Simulation summary

PBEsol ΔSCF on r²SCAN+rVV10 geometries predicts that a C atom (bonded to H and 2 C; C-C 1.37 to 1.44 Å) of intact adsorbed MgCp2 on amorphous SiO2 after drying, with 1.4 free OH/nm² and exposed, strained Si centers (areal coverage of 0.69 per square nanometer) (remark: not checked against measurements; one small patch, and a learned potential made the glass; the surface is metastable, as it has a lower form; partly dissociated, with a bond stretched by over 18%; at best metastable, as a reacted form is lower) has a C 1s binding energy shift relative to C bonded to H, 2 C and Mg in gas-phase MgCp2 of 1.20 eV.

DD-PBE0 on HSE06 geometries predicts that the (B_Mg–B_Mg) defect complex in magnesium oxide (Fm-3m, cubic) (-1 charge state, S = 1/2, near-C2v symmetry) has a combined contribution of all boron atoms to the net spin magnetisation of 0.65 electrons, a combined contribution of all magnesium atoms to the net spin magnetisation of 0.04 electrons and a combined contribution of all oxygen atoms to the net spin magnetisation of 0.32 electrons.

r²SCAN predicts that diamond (space group Fd-3m) doped with 3.12 at.% substitutional aluminum on carbon sites (5.5×10²¹ atoms/cm³) (neutral dopants on a regular lattice, r2SCAN cell of the dopant-free crystal, SOC off) (remark: not checked against measurements; its carriers are neither clearly free nor bound; the valence band edge is ill-defined) has a change in energy with doping of the lowest level arising from valence band edge splitting of -1.480 eV, a SW of the lowest VBM sublevel of 27 %, a doping-induced shift of the second-lowest sublevel of the split valence band edge of 0.844 eV and a spectral weight of the second-lowest VBM-derived level of 67 %.

PBE0-D3(BJ)//ωB97X-D3(BJ) gives gaseous Hf(CF3)(NMe2)3 (name: tris(dimethylamido)(trifluoromethyl)hafnium) (remark: not checked against measurements) a vertical IP of 7.91 eV and an AIE (cation rearranges) of 5.92 eV.